Computed values

HSE06@PBE predicts that the (010) facet of Mg3Zn2O5 (Immm, no. 71) (8.6 Å film) has a conduction band minimum below the vacuum level of 2.5 eV.
DFT-PBE gives the (001) facet of HfO2 (hafnia) (Pbca, no. 61) (10.1 Å film) a conduction band minimum below the vacuum level of 3.5 eV. As measured, HfO2 (phase not stated) has an electron affinity of 2.5 eV.
HSE03 gives a 2D form of InS (indium monosulfide) (C2/m, no. 12) (5 layers) a conduction band minimum below the vacuum level of 4.1 eV.
DFT (LDA) predicts that a (001)-oriented film of SrS (strontium sulfide) (about 9 Å thick, with Pb for the outermost Sr) has a conduction band minimum below the vacuum level of 3.8 eV.
HSE06@PBE gives a 2D form of CaPb3I8 (P-3m1, no. 164) (2 layers) a conduction band minimum below the vacuum level of 3.4 eV.
HSE06@PBE predicts that the (010) facet of GeSiO4 (Cmmm, no. 65) (9.2 Å film) has a conduction band minimum below the vacuum level of 5.0 eV.
revPBE gives the (010) facet of HfTiS4 (Pc, no. 7) (6.2 Å film) a conduction band minimum below the vacuum level of 5.2 eV.
revPBE gives the (11-20) facet of GaAl2P3 (P3m1, no. 156) (5.8 Å film) a conduction band minimum below the vacuum level of 5.0 eV.
PBE+D3 gives the (100) facet of Te5Se (P2, no. 3) (5.8 Å film) a conduction band minimum below the vacuum level of 4.8 eV.
DFT-PBEsol predicts that the (0001) surface of ilmenite-type ZnSnO3 (R-3) (19.1 Å film) has a conduction band minimum below the vacuum level of 5.6 eV.
optB86b-vdW predicts that the (11-20) surface of Cd2MgS3 (P3m1) (8.2 Å film) has a conduction band minimum below the vacuum level of 4.2 eV.
r²SCAN+rVV10 gives a 2D form of ZrSSe (R3m, no. 160) (1 layer) (remark: doubtful) a conduction band minimum below the vacuum level of 5.6 eV.
r²SCAN+D3(BJ) gives a 2D form of InGaSe2 (P3m1, no. 156) (2 layers) (remark: doubtful) a conduction band minimum below the vacuum level of 4.6 eV.
HSE06@PBE gives the (110) facet of 3C-silicon carbide (F-43m, no. 216) (9.3 Å film, hydrogen-capped) a conduction band minimum below the vacuum level of 2.7 eV.
HSE06@PBE predicts that a 2D form of 4H-tin disulfide (P63mc, no. 186) (3 layers) has a conduction band minimum below the vacuum level of 5.1 eV. In experiments on SnS2 (P-3m1), the electron affinity is 4.2 eV.
DFT-r2SCAN gives a 2D form of Tl2O (thallium(I) oxide) (R-3m, no. 166) (2 layers) a conduction band minimum below the vacuum level of 3.9 eV.
DFT-r2SCAN predicts that the (11-20) facet of R8 silicon (R-3, no. 148) (16.4 Å film, hydrogen-capped) has a conduction band minimum below the vacuum level of 4.0 eV.
HSE06@PBE gives the (100) facet of ZnO (zinc oxide) (P42/mnm, no. 136) (5.5 Å film) a conduction band minimum below the vacuum level of 3.7 eV. Experiment gives ZnO (P63mc) an electron affinity of 4.2 eV.
HSE06@PBE predicts that the (010) facet of Sr3As4 (Fdd2, no. 43) (4.4 Å film) has a conduction band minimum below the vacuum level of 2.1 eV.
HSE06@PBE predicts that the (010) surface of GeSi7 (Cmm2) (4.7 Å film, hydrogen-capped) has a conduction band minimum below the vacuum level of 3.7 eV.
DFT-r2SCAN predicts that the (0001) surface of alpha-quartz SiO2 (P3221) (12.7 Å film) has a conduction band minimum below the vacuum level of 4.2 eV. When SiO2 (amorphous) is measured, the electron affinity is 0.9 eV (300 K, approximate).
HSE06@PBE predicts that a 2D form of MoSSe (Cm, no. 8) (3 layers) (remark: doubtful) has a conduction band minimum below the vacuum level of 3.9 eV.
rev-vdW-DF2 predicts that the (10-10) facet of wurtzite zinc selenide (3.4 Å film) has a conduction band minimum below the vacuum level of 3.6 eV. Experimentally, ZnSe (F-43m) has an electron affinity of 4.09 eV (300 K).
DFT-r2SCAN predicts that the (10-10) facet of wurtzite zinc sulphide (P63mc, no. 186) (13.1 Å film) has a conduction band minimum below the vacuum level of 3.4 eV. As measured, ZnS (phase not stated) has an electron affinity of 3.9 eV (300 K).